{"formula": "SrCaLa2Te4", "sg": "P2/m", "xc": "r2SCAN+rVV10", "Im ε_inter at ħω = 3 eV": 3.1, "Im ε_inter at ħω = 5 eV": 7.6}
{"formula": "BaMg2PdZn", "sg": "P4/mmm", "xc": "DFT (r2SCAN)", "Im ε_inter at ħω = 3 eV": 10, "Im ε_inter at ħω = 5 eV": 3.5}
{"formula": "Ni6IrZn5", "sg": "Immm", "xc": "DFT (r2SCAN)", "Im ε_inter at ħω = 0.5 eV": 83, "Im ε_inter at ħω = 0.75 eV": 63, "Im ε_inter at ħω = 1 eV": 65, "Im ε_inter at ħω = 1.25 eV": 54, "Im ε_inter at ħω = 1.5 eV": 36, "Im ε_inter at ħω = 2 eV": 20}
{"formula": "tetragonal CaRuGe", "sg": "P4/nmm", "xc": "DFT (r2SCAN)", "Im ε_inter at ħω = 0.5 eV": 2.4, "Im ε_inter at ħω = 0.75 eV": 12, "Im ε_inter at ħω = 1 eV": 28, "Im ε_inter at ħω = 1.25 eV": 31, "Im ε_inter at ħω = 1.5 eV": 23, "Im ε_inter at ħω = 2 eV": 15}
{"formula": "Mg2Co5B4", "sg": "Fmmm", "xc": "DFT (r2SCAN)", "Im ε_inter at ħω = 0.5 eV": 35, "Im ε_inter at ħω = 0.75 eV": 31, "Im ε_inter at ħω = 1 eV": 38, "Im ε_inter at ħω = 1.25 eV": 30, "Im ε_inter at ħω = 1.5 eV": 23, "Im ε_inter at ħω = 2 eV": 17}
{"formula": "orthorhombic Au₃In₂Sb", "sg": "Cmcm", "xc": "DFT (r2SCAN)", "Im ε_inter at ħω = 0.5 eV": 100, "Im ε_inter at ħω = 0.75 eV": 71, "Im ε_inter at ħω = 1 eV": 65, "Im ε_inter at ħω = 1.25 eV": 52, "Im ε_inter at ħω = 1.5 eV": 35, "Im ε_inter at ħω = 2 eV": 20}
{"formula": "tetragonal TiCoNi₂", "sg": "I4/mmm", "xc": "DFT (r2SCAN)", "Im ε_inter at ħω = 0.5 eV": 15, "Im ε_inter at ħω = 0.75 eV": 23, "Im ε_inter at ħω = 1 eV": 26, "Im ε_inter at ħω = 1.25 eV": 31, "Im ε_inter at ħω = 1.5 eV": 34, "Im ε_inter at ħω = 2 eV": 33}
{"formula": "cubic MnFe₃", "sg": "Fm3̄m", "xc": "DFT (r2SCAN)", "Im ε_inter at ħω = 0.5 eV": 87, "Im ε_inter at ħω = 0.75 eV": 37, "Im ε_inter at ħω = 1 eV": 17, "Im ε_inter at ħω = 1.25 eV": 13, "Im ε_inter at ħω = 1.5 eV": 12, "Im ε_inter at ħω = 2 eV": 13}